Calculations on GeO₈SiSn₂ (P1, triclinic) with MACE-MPA-0 (machine-learned potential) yield a θ_D from elastic constants of 266.1 K.
With r2SCAN+rVV10, we obtain for In₂N₅Sc₂Y (Imm2, orthorhombic) a formation enthalpy of -1.27 eV per atom.
With SevenNet-l3i5 (machine-learned potential), we obtain for a P_S center in tetragonal platinum(II) sulfide (under -1% of biaxial strain in the (001) plane, 1 in 16) an energy of substitution of -0.01 eV.
With LAK, we obtain for Hf₂O₁₂Pb₄SnTi (I4mm, tetragonal) a m_h* (harmonic average over directions) of 0.688 m₀ and an E_mix (ref. Pb₂HfTiO₆ and Pb₂HfSnO₆, both P4mm) of 1.480 meV per atom.
Calculations on the Ru₂SSb₂Te(001) surface (P2₁, monoclinic) (12.0 Å film) with HSE06 hybrid DFT yield an E_vac − E_CBM of 4.07 eV.
With DFT-LDA, we obtain for the HfO₄Sn(100) surface (Cmmm, orthorhombic) (6.7 Å film) a mean distance to the closest neighbouring atom of 1.987 Å, a distance between the top and bottom atomic planes of the slab of 6.263 Å and a minimum atomic pair distance r_min of 1.937 Å.
With DFT (PBEsol), we obtain for SSeTe₂Zn₄ (Amm2, orthorhombic) an effective mass of electrons of 0.11 m₀.
With DFT-LDA, we obtain for the AlHfPd(110) surface (F4̄3m, cubic) (8.7 Å film) a D(E) averaged from about 0.2 eV below to about 0.2 eV above E_F of 1.071 states/eV per atom.
With DFT (PBE), we obtain for Pb2HfTiO6 (I4mm) a mean electronic dielectric constant ε_∞ of 6.587, a direction-averaged n(0) of 2.567 and a birefringence Δn (n_e − n_o) of -0.067.
Calculations on O₇Sn₂Sr₃ (Cmcm, orthorhombic) with r2SCAN meta-GGA yield a formation enthalpy of -2.61 eV per atom.
Calculations on the Pt₂Si₂TiZr(100) surface (Pmn2₁, orthorhombic) (7.7 Å film) with DFT (PBEsol) yield an electron work function of 4.55 eV.
Calculations on ordered Zr₀.₂₅Ti₀.₇₅O₂ (C222, orthorhombic) with PBEsol0 yield a calculated maximum bandgap in the neighbourhood of the Fermi energy of 4.445 eV and a calculated HOMO-LUMO energy gap ΔE_HL of 4.445 eV.
Calculations on the B₂FeNi(010) surface (Pmc2₁, orthorhombic) (11.8 Å film) with PET-OMat-S (machine-learned potential) yield a surface energy γ of 2.32 J/m2.
With PBE+D3(BJ), we obtain for a 2D slab of antimony selenide (Pnma, orthorhombic) (3 layers) a mean distance to the closest neighbouring atom of 2.682 Å, a vertical distance between the top and bottom atoms of 17.07 Å and a mean layer spacing of 5.915 Å.
With r2SCAN meta-GGA, we obtain for the MnP-type iridium monosilicide(100) surface (Pnma, orthorhombic) (5.6 Å film) a D(E) averaged from about 0.2 eV below to about 0.2 eV above E_F of 0.774 states/eV per atom.
Calculations on AsGaInSb (P3m1, trigonal) with PET-MAD-S 1.6 (machine-learned potential) yield an average volume per atom of 28.8 Å³/atom.
With HSE06@PBE, we obtain for a 2D slab of SeTeW (Pm, monoclinic) (2 layers) an ionization potential (IP) of 4.92 eV.
With TPSS, we obtain for a thin (110)-oriented layer of magnesium oxide (about 7 Å thick) a calculated VBM–CBM gap of 2.12 eV.
With r2SCAN+D4, we obtain for AlGaO₃ (R32, rhombohedral) a formation enthalpy of -2.74 eV per atom.
Calculations on Mg3HgGe2Se8 (C2) with optB88-vdW yield a formation enthalpy of -0.74 eV per atom.
Calculations on KCoNiIn9 (P-6m2) with DFT-LDA yield an average volume per atom of 22.4 Å³/atom.
With DFT (PBEsol), we obtain for a Fe_Ga center (site 2 of 2) in As₃Ga₂In₂Sb (R3m, rhombohedral) (1 in 8) (remark: doubtful) an energy of substitution of 1.79 eV.
Calculations on a C_N center (site 4 of 8) in ordered Ge₁.₅Si₁.₅N₄ (Cc, monoclinic) (1 in 16) with PBE+D3(BJ) (remark: doubtful: it includes the strain energy of another functional's geometry) yield an energy of substitution of 2.62 eV.
Calculations on the GeNi₂Y₂(100) surface (Immm, orthorhombic) (6.1 Å film) with r2SCAN+rVV10 yield a calculated VBM–CBM gap of 0.00 eV.